{"compound": "TaRu on H-terminated diamond(001)", "method": "r2SCAN with HSE06 band edges", "remark": "this method failed its lab check", "Schottky barrier to the conduction band [eV]": 3.57, "Schottky barrier to the valence band [eV]": 1.73}
{"compound": "ML WSe2 contacted by Ga (010)", "method": "r2SCAN+rVV10 with HSE06 band edges", "remark": "this method failed a lab check: a barrier's change between two contacts, against spectra", "Schottky barrier to the conduction band [eV]": 0.817, "Schottky barrier to the valence band [eV]": 0.932}
{"compound": "NiAl (110)/InGaO3 (11-20) interface", "method": "r2SCAN+rVV10", "shortest film–substrate distance [Å]": 1.79, "interface dipole potential [eV]": 1.08}
{"compound": "amorphous SiO2/predominantly crystalline HfO2 with an oxide layer of 50% carbon and 50% gadolinium", "method": "r2SCAN with HSE06's opening", "remark": "a learned potential made the glass; 4f levels left out", "calculated slab energy gap (Ec − Ev) [eV]": 5.009}